Simulation summary

hydroxylated m-HfO2(-111) with terminal and bridging OH coverages of 2.3 and 2.3 nm⁻², surface O atom (bonded to H and Hf, and to Al of the adsorbate; 0.4 Å above the adsorbate-free surface's top heavy atom) beside intact adsorbed AlHMe2, surface coverage 0.76 nm⁻²
functional: r2SCAN+rVV10
remark: a bond of the surface opens
O-H bond distance: 0.96 Å
O-Hf bond distance: 2.13 Å
d(O–Al_ads): 1.86 Å